formula	space group	system	functional	result
Si5GeN8	No. 9	-	PET-MAD-S 1.6 (machine-learned potential)	average volume per atom 11 Å³ per atom
Sc2InN3	No. 164	uniaxially strained by -1% along [0001]	DFT (r2SCAN)	E_strained − E_unstrained 1.350 meV/atom; σ_uniaxial (tensile > 0) -3.654 GPa
Sr5Cr2SbO10	No. 139	-	DFT (r2SCAN)	calculated k-mesh bandgap (can be wider than the actual bandgap, values under 0.1 eV given as 0) 0.00 eV
WSiC2	No. 156	-	DFT (PBE)	ΔHf 0.2 eV/atom